First-principles data

interstitial H in amorphous In2O3 (in cells of 150 atoms), charge +1, as a hydroxyl whose O is bonded to In at 2.17 Å, In at 2.32 Å, In at 2.35 Å, with the next O 2.11 Å from H
functional: r2SCAN meta-GGA
remark: a learned potential made the glass; this method's wavenumbers just missed their lab check
harmonic O-H stretch wavenumber: 3658 cm-1
O-H bond length: 0.968 Å
Bader charge of H: 0.57 e

H interstitial in amorphous In-Ge-O (In:Ge = 5:1), charge -1, as a hydroxyl whose O is bonded to In at 2.12 Å, In at 2.16 Å, In at 2.48 Å, with the next O 1.68 Å from H
functional: r2SCAN meta-GGA
remark: a learned potential made the glass; this method's wavenumbers just missed their lab check
harmonic O-H stretch wavenumber: 3182 cm-1
O-H bond length: 0.991 Å
Bader charge of H: 0.61 e